Computed values

According to rev-vdW-DF2, stibnite antimony trisulfide has a hole eff. mass (directional harmonic avg.) of 0.910 m0. According to mBEEF, B2F2O3Sn (P31m) has a hole eff. mass (directional harmonic avg.) of 1.608 m0. At the r2SCAN+rVV10 level, NaAlI4 (I-4) shows a hole eff. mass (directional harmonic avg.) of 2.232 m0. At the DFT (LDA) level, a sheet of Na2ZrCl6 (sodium hexachlorozirconate) (R-3) (3-layer) shows a hole eff. mass (directional harmonic avg.) of 6.293 m0. According to vdW-DF3-opt2, KLiCu2Br4 (I222) has a hole eff. mass (directional harmonic avg.) of 1.253 m0. According to DFT-HSE06, Li2MgZrSe3S (Pm) has a hole eff. mass (directional harmonic avg.) of 0.567 m0. At the DFT-r2SCAN level, O6Si2Ti (Cc) (remark: doubtful) shows a hole eff. mass (directional harmonic avg.) of 2.901 m0. At the r2SCAN-L level, Al3BGaInP6 (Cm) shows a hole eff. mass (directional harmonic avg.) of 0.326 m0. At the DFT-r2SCAN level, Cs4Pd2Se3Te (Pm) shows a hole eff. mass (directional harmonic avg.) of 0.945 m0, an arithmetic mean of the Voigt and Reuss shear moduli of 10.24 GPa, a VRH Young's modulus of 27.08 GPa, a Voigt-Reuss-Hill Poisson ratio ν_VRH of 0.323, a longitudinal sound speed in the polycrystalline material of 2.699 km/s and an isotropic aggregate V_S of 1.381 km/s. At the TM level, MgNiO3 (R-3) (remark: doubtful) shows a hole eff. mass (directional harmonic avg.) of 6.242 m0. According to r2SCAN+D3(BJ), Al2Ga6S5Se2Te (Cm) has a hole eff. mass (directional harmonic avg.) of 0.349 m0. According to DFT-r2SCAN, WMoTe4 (Cmm2) (remark: doubtful) has a hole eff. mass (directional harmonic avg.) of 1.458 m0.